When Bi substituting for S (next to 3 Cd and 1 Zn) in CdZnS2 (P3m1) (1 in 18) is calculated with PBEsol, the a-axis lattice constant is 3.944 angstrom, the lattice constant c is 6.648 angstrom, the average nearest-neighbor distance at the 4-coordinate dopant site is 2.713 angstrom and the change in average atomic volume is 2.117 %. We ran PBE+D3(BJ) on a sheet of Hf2TiSnS8 (P2/m) (2 layers) and found that its ionization energy is 6.30 eV. We ran optB88-vdW on the orthorhombic PtSi(001) surface (12.0 Å thick) (remark: doubtful: it includes the strain energy of another functional's geometry) and found that its E_surf is 1.56 J/m2. We ran PBE0 on ZnFe₂HfO₆ (R3, #146) and found that its calculated max. energy gap near E_F is 4.399 eV, its calculated HOMO-LUMO gap is 4.399 eV and its highest spin magnetic moment among all atomic sites is 3.967 μ_B. We ran PBE on B₂SbP (P4̄m2, #115) and found that its theoretical density is 4.887 g/cc, its mean NN distance is 2.081 angstrom, its average bond length from P to its 4 closest atoms is 2.030 angstrom and its average bond length from Sb to its 4 closest atoms is 2.233 angstrom. When the ordered GeS₀.₅Te₀.₅(010) surface (Cm, #8) (6.0 Å thick) is calculated with HSE06@PBE, the calculated band-gap energy is 1.25 eV. When a (001) film of CsI (about 12 Å thick, with Ag for the outermost Cs) is calculated with revPBE, the calculated lowest direct band-gap energy E_dir is 0.998 eV. When Al substituting for Ge in GeFe2O4 (I41/amd) (1 in 4) is calculated with LDA, the energy of substitution is -3.62 eV. When HfZrNbN₃ (I4mm, #107) is calculated with PBEsol, the volume per atom is 11.2 Å³/atom. When a sheet of NbSnPtSe2S4 is calculated with PBEsol (remark: doubtful), the DOS within ~0.4 eV of E_F is 0.385 states/eV per atom. When Pb6S5Se (C2/m) is calculated with PET-OMat-S (machine-learned potential), the compression modulus is 49 GPa. When the (110) surface of MgPb4SnS6 (P2/m) (7.2 Å film) is calculated with PBE, the E_surf is 0.28 J/m2. When a silver dopant on a magnesium site (site 1 of 3) in Mg₃PAs (Pm, #6) (substituted fraction x = 1/18) is calculated with PBE+D4 (remark: doubtful: it includes the strain energy of another functional's geometry), the energy of substitution is 1.37 eV. We ran LDA on the CoNiGeSi(100) surface (P2₁, #4) (4.5 Å thick) (remark: doubtful: it includes the strain energy of another functional's geometry) and found that its E_surf is 1.75 J/m2. We ran PBEsol on a magnesium dopant on a silicon site (site 6 of 8) in SnSi₂ (P3m1, #156) (substituted fraction x = 1/32) and found that its a-axis lattice constant is 4.099 angstrom, its lattice constant c is 20.41 angstrom, its average nearest-neighbor distance at the 4-coordinate dopant site is 2.606 angstrom and its change in average atomic volume is 1.046 %. We ran PBE on a neutral phosphorus antisite on the gallium site in InGaAlP₃ (P3m1, #156) (cell size N_atoms = 24) and found that its avg. 1NN radial relaxation around the defect (+ outward, − inward) is -0.023 angstrom and its maximum atomic displacement in the host lattice is 0.173 angstrom. When a neutral germanium antisite on the tungsten site in WGeSi (I4mm, #107) (27-atom simulation cell, with respect to the elemental phases) is calculated with PBE (remark: doubtful: it includes the strain energy of another functional's geometry), the E_form is 4.14 eV. When RhCo (P6₃/mmc, #194) is calculated with MACE-MPA-0 (machine-learned potential), the compression modulus is 223 GPa. When IrCoGeSi (P21) is calculated with MACE-MPA-0 (machine-learned potential), the compression modulus is 140 GPa. We ran LDA on a gallium dopant on a silicon site in ordered Si₀.₃₇₅Ge₀.₆₂₅ (P4̄3m, #215) (doped with 16.7% gallium) and found that its calculated HOMO-LUMO gap is 0.000 eV. We ran vdW-DF-cx on the ordered Cd₀.₂₅Hg₀.₂₅Zn₀.₅S(112̄0) surface (P3m1, #156) (8.0 Å thick) (remark: doubtful: it includes the strain energy of another functional's geometry) and found that its E_surf is 0.52 J/m2. We ran PBEsol on the ordered Ga₀.₆Al₀.₄As₀.₂Sb₀.₈(100) surface (Imm2, #44) (4.3 Å thick) and found that its mean NN distance is 2.558 angstrom, its separation of the film's two opposite outermost atomic planes is 3.212 angstrom and its shortest interatomic distance is 2.401 angstrom. We ran r2SCAN on an antimony dopant on a tellurium site in Cd₃Se₂Te (P3m1, #156) (substituted fraction x = 1/4) and found that its a-axis lattice constant is 4.409 angstrom, its lattice constant c is 10.99 angstrom, its average nearest-neighbor distance at the 4-coordinate dopant site is 2.765 angstrom and its change in average atomic volume is -0.335 %. We ran PBE on Na2CoRuO4 (C2/m) and found that its DOS within ~0.2 eV of E_F is 0.574 states/eV per atom, its spin polarization ratio near the Fermi energy is -73.05 % and its highest spin magnetic moment among all atomic sites is 2.576 μ_B.